Computed values

Li2GaAlO4(010) slab (#12), 5.7-Å-thick slab / DFT (PBEsol) / surface energy: 1.78 J/m²
ThCr2Si2-type BaCo2As2(101) slab, 7.6-Å-thick slab / DFT-LDA (remark: doubtful: it includes the strain energy of another functional's geometry) / surface energy: 1.15 J/m²
L12 PtNi3(111) slab, 6.2-Å-thick slab / MEAM (force field) / surface energy: 1.61 J/m²
alpha-MoSi2(110) slab, 13.5-Å-thick slab / vdW-DF-C09 / surface energy: 2.71 J/m²
W2CoNi(110) slab (#47), 8.6-Å-thick slab / AM05 (remark: doubtful: it includes the strain energy of another functional's geometry) / surface energy: 3.21 J/m²
Ag2GaSn (P-6m2), (11-20) surface, 6.5 Å film / DFT (PBE) / surface energy: 0.31 J/m²
CdHgS2(100) slab (#31), 8.3-Å-thick slab / PET-MAD-S 1.6 (machine-learned potential) / surface energy: 0.30 J/m²
chalcostibite CuSbS2(010) slab, 9.6-Å-thick slab / DFT (PBE) / surface energy: 0.24 J/m²
PtCu(100) slab (#12), 10.6-Å-thick slab / MEAM (force field) / surface energy: 1.89 J/m²
Ga4P2AsSb(010) slab (#8), 10.0-Å-thick slab / DFT (PBEsol) / surface energy: 0.67 J/m²
BAlN2(11-20) slab (#156), 7.1-Å-thick slab / CHGNet 0.3.0 (machine-learned potential) / surface energy: 0.33 J/m²
HfZrC(100) slab (#31), 10.0-Å-thick slab / DFT (r2SCAN) (remark: doubtful: it includes the strain energy of another functional's geometry) / surface energy: 2.62 J/m²